Calculations on the F_N defect in pyrite-type GeN2 (substitution level 1/16) with r2SCAN meta-GGA yield a substitutional energy of -1.1 eV.
Calculations on the Pt_Ni defect in Y2NiGe3 [P6/mmm, No. 191] (substitution level 1/4) with DFT-LDA (remark: doubtful: it includes the strain energy of another functional's geometry) yield a substitutional energy of -0.5 eV.
Calculations on the Mn_Pt defect in L12 VPt3 (substitution level 1/24) with r2SCAN meta-GGA (remark: doubtful: the run may have ended in a false, metastable or unconverged electronic or spin state) yield a substitutional energy of -0.1 eV.
Calculations on the As_Sn defect (next to 1 Bi and 5 Sb) in Sn5BiSb4 [Fmmm, No. 69] (substitution level 1/15) with r2SCAN meta-GGA yield a substitutional energy of 0.1 eV.
With optPBE-vdW, we obtain for Sn substituting for Mo in MoN [P3m1] (1 in 18) (remark: doubtful: it includes the strain energy of another functional's geometry) a substitutional energy of 3.3 eV.
With r²SCAN+SOC, we obtain for the Cd_Ta defect in TaMoN [P4/nmm, No. 129] (substitution level 1/8) a substitutional energy of 3.5 eV.
Calculations on the P_O defect in CaOF [C2/m, No. 12] (substitution level 1/8) with DFT (PBEsol) yield a substitutional energy of 3.6 eV.
Calculations on the As_Se defect in Pd2SeS3 [P2_1, No. 4] (substitution level 1/4) with HSE06 hybrid DFT (remark: doubtful: it includes the strain energy of another functional's geometry) yield a substitutional energy of 0.9 eV.
Calculations on the P_Se defect (site 2 of 4) in Cd5Hg3S4Se4 [R3m, No. 160] (substitution level 1/12) with DFT-LDA (remark: doubtful: it includes the strain energy of another functional's geometry) yield a substitutional energy of 1.3 eV.
With SevenNet-l3i5 (machine-learned potential), we obtain for the As_O defect (site 1 of 4) in CdZn3O4 [P2_1, No. 4] (substitution level 1/16) a substitutional energy of 4.3 eV.
Calculations on F substituting for O (site 3 of 3) in Sc3NO3 [P21/m] (1 in 12) with SevenNet-l3i5 (machine-learned potential) yield a substitutional energy of 0.2 eV.
Calculations on Cd substituting for Zn in ZnInPS [R3m] (1 in 7) with HSE06 hybrid DFT (remark: doubtful: it includes the strain energy of another functional's geometry) yield a substitutional energy of 0.2 eV.